Simulation summary

rev-vdW-DF2 gives one Ru atom filling a single Si vacancy in the uppermost plane of the Co/Si-terminated CoSi (100) facet (remark: this method missed its lab check on pure metals; the clean slab may be magnetic) a substitution energy (Ru taken from solid Ru, Si returned to solid Si) of 2.26 eV.
r2SCAN+rVV10 gives single Na atom on freestanding monolayer 1H-WS2 with one W and its six coordinating S atoms removed (where it lands) a Bader charge of Na of 0.86 e, a Hirshfeld moment of Na of 0.01 μB, a net spin moment of 1 μB, a shortest Na-S distance of 3.16 Å and a shortest Na-W distance of 3.54 Å.